{"formula": "Ti2CoCu", "sg": "Fm-3m", "xc": "EAM (force field)", "longitudinal sound speed in the polycrystalline material [km s⁻¹]": 5.149, "shear sound speed (polycrystalline) [km s⁻¹]": 2.298, "θ_D from elastic constants [K]": 317.1}
{"formula": "monoclinic Ag2AuRbSe2", "sg": "C2/m, monoclinic", "xc": "GGA-PBEsol", "longitudinal sound speed in the polycrystalline material [km s⁻¹]": 2.008, "shear sound speed (polycrystalline) [km s⁻¹]": 1.153, "θ_D from elastic constants [K]": 123.8}
{"formula": "Sr2TaTiNi2As4", "sg": "C222", "xc": "GGA-PBEsol", "longitudinal sound speed in the polycrystalline material [km s⁻¹]": 4.109, "shear sound speed (polycrystalline) [km s⁻¹]": 2.099, "θ_D from elastic constants [K]": 258.8}
{"formula": "orthorhombic Au3Ca6Cu2Pd", "sg": "Cmmm, orthorhombic", "xc": "GGA-PBEsol", "longitudinal sound speed in the polycrystalline material [km s⁻¹]": 3.550, "shear sound speed (polycrystalline) [km s⁻¹]": 1.883, "θ_D from elastic constants [K]": 223.7}
{"formula": "GdYSc2O6", "sg": "Pmn21", "xc": "GGA-PBEsol", "longitudinal sound speed in the polycrystalline material [km s⁻¹]": 7.011, "shear sound speed (polycrystalline) [km s⁻¹]": 3.809, "θ_D from elastic constants [K]": 550.0, "hole conductivity effective mass (directional harmonic mean) [m0]": 0.990}
{"formula": "Nb6AgHg3", "sg": "Amm2", "xc": "GGA-PBEsol", "longitudinal sound speed in the polycrystalline material [km s⁻¹]": 4.242, "shear sound speed (polycrystalline) [km s⁻¹]": 2.062, "θ_D from elastic constants [K]": 262.0}
{"formula": "orthorhombic HfO8SiSn2", "sg": "Immm, orthorhombic", "xc": "GGA-PBEsol", "longitudinal sound speed in the polycrystalline material [km s⁻¹]": 6.877, "shear sound speed (polycrystalline) [km s⁻¹]": 3.644, "θ_D from elastic constants [K]": 542.6}
{"formula": "orthorhombic NbRu6V2Zn3", "sg": "Immm, orthorhombic", "xc": "GGA-PBEsol", "longitudinal sound speed in the polycrystalline material [km s⁻¹]": 5.963, "shear sound speed (polycrystalline) [km s⁻¹]": 2.902, "θ_D from elastic constants [K]": 407.9}
{"formula": "orthorhombic Br2Cl3Cs2HfI", "sg": "Fmm2, orthorhombic", "xc": "GGA-PBEsol", "longitudinal sound speed in the polycrystalline material [km s⁻¹]": 2.018, "shear sound speed (polycrystalline) [km s⁻¹]": 1.144, "θ_D from elastic constants [K]": 115.9}
{"formula": "zinc-blende scandium nitride", "xc": "GGA-PBEsol", "longitudinal sound speed in the polycrystalline material [km s⁻¹]": 7.769, "shear sound speed (polycrystalline) [km s⁻¹]": 3.582, "θ_D from elastic constants [K]": 496.4, "lab value": "ScN (Fm-3m): Debye temperature = 721 K"}
{"formula": "Ti2WCo", "sg": "Cmmm", "xc": "r²SCAN", "longitudinal sound speed in the polycrystalline material [km s⁻¹]": 5.321, "shear sound speed (polycrystalline) [km s⁻¹]": 2.725, "θ_D from elastic constants [K]": 371.6}
{"formula": "tetragonal FeGeRh2", "sg": "I4/mmm, tetragonal", "xc": "r²SCAN", "longitudinal sound speed in the polycrystalline material [km s⁻¹]": 5.645, "shear sound speed (polycrystalline) [km s⁻¹]": 2.789, "θ_D from elastic constants [K]": 391.7}
{"formula": "cubic AgMg2Y", "sg": "F-43m, cubic", "xc": "SevenNet-0 (machine-learned potential)", "longitudinal sound speed in the polycrystalline material [km s⁻¹]": 3.806, "shear sound speed (polycrystalline) [km s⁻¹]": 1.669, "θ_D from elastic constants [K]": 197.9}
{"formula": "Ni6Zn2C", "sg": "Fm-3m", "xc": "PET-OMat-S (machine-learned potential)", "longitudinal sound speed in the polycrystalline material [km s⁻¹]": 5.773, "shear sound speed (polycrystalline) [km s⁻¹]": 3.015, "θ_D from elastic constants [K]": 454.3}
{"formula": "AlIn5P2As3Sb", "sg": "Pm", "xc": "GGA-PBEsol", "longitudinal sound speed in the polycrystalline material [km s⁻¹]": 4.332, "shear sound speed (polycrystalline) [km s⁻¹]": 2.358, "θ_D from elastic constants [K]": 260.3}
{"formula": "cubic AsRhZr", "sg": "F-43m, cubic", "xc": "r²SCAN", "longitudinal sound speed in the polycrystalline material [km s⁻¹]": 5.542, "shear sound speed (polycrystalline) [km s⁻¹]": 2.821, "θ_D from elastic constants [K]": 354.6}
{"formula": "HfTaSb2", "sg": "P21", "xc": "GGA-PBEsol", "longitudinal sound speed in the polycrystalline material [km s⁻¹]": 4.362, "shear sound speed (polycrystalline) [km s⁻¹]": 2.389, "θ_D from elastic constants [K]": 290.3}
{"formula": "orthorhombic HfO8Sn2V", "sg": "Immm, orthorhombic", "xc": "HISS", "longitudinal sound speed in the polycrystalline material [km s⁻¹]": 7.444, "shear sound speed (polycrystalline) [km s⁻¹]": 4.000, "θ_D from elastic constants [K]": 590.7}
{"formula": "monoclinic SSbSeSnY4", "sg": "P2/m, monoclinic", "xc": "HSE", "longitudinal sound speed in the polycrystalline material [km s⁻¹]": 4.747, "shear sound speed (polycrystalline) [km s⁻¹]": 2.780, "θ_D from elastic constants [K]": 309.1}
{"formula": "monoclinic CGe3Si7Sn", "sg": "Cm, monoclinic", "xc": "PET-OMat-S (machine-learned potential)", "longitudinal sound speed in the polycrystalline material [km s⁻¹]": 6.099, "shear sound speed (polycrystalline) [km s⁻¹]": 3.500, "θ_D from elastic constants [K]": 424.3}
{"formula": "In4AsNSb2", "sg": "Pm", "xc": "GGA-PBEsol", "longitudinal sound speed in the polycrystalline material [km s⁻¹]": 3.699, "shear sound speed (polycrystalline) [km s⁻¹]": 1.838, "θ_D from elastic constants [K]": 204.2}
{"formula": "Pd2PtB2", "sg": "C2", "xc": "GGA-PBEsol", "longitudinal sound speed in the polycrystalline material [km s⁻¹]": 5.091, "shear sound speed (polycrystalline) [km s⁻¹]": 2.395, "θ_D from elastic constants [K]": 351.4}
{"formula": "tetragonal Br2Ca3ClP", "sg": "P4/mmm, tetragonal", "xc": "GGA-PBEsol", "longitudinal sound speed in the polycrystalline material [km s⁻¹]": 5.032, "shear sound speed (polycrystalline) [km s⁻¹]": 2.967, "θ_D from elastic constants [K]": 325.8}
{"formula": "orthorhombic Au2NiPd3Zn2", "sg": "Fmmm, orthorhombic", "xc": "r²SCAN", "longitudinal sound speed in the polycrystalline material [km s⁻¹]": 4.215, "shear sound speed (polycrystalline) [km s⁻¹]": 1.921, "θ_D from elastic constants [K]": 263.3}